[DFT-PBE] 2H-SnS2 in P-3m1, Ga substituting for Sn, 1 in 9 (remark: doubtful: it includes the strain energy of another functional's geometry): substitution energy E_sub = 0.54 eV
[DFT-PBE] LaAgO₂ in R3̄m, Hf(La) defect, 1/7 substitution (remark: doubtful): substitution energy E_sub = 0.89 eV